First-principles data

compound  symmetry  case  method  result
TiW2MoSe4Te3S  Pm  -  PBE+D3(BJ)  volume per atom 21.4 Å3/atom
TaC  -  (001) film, about 9 Å thick, with Hf for the outermost Ta  DFT (PBEsol)  average nearest-neighbor distance 2.203 angstrom; distance between the outermost atomic planes 6.768 angstrom; minimum distance d_min from a substitution site to any atom in the rest of the slab 2.187 angstrom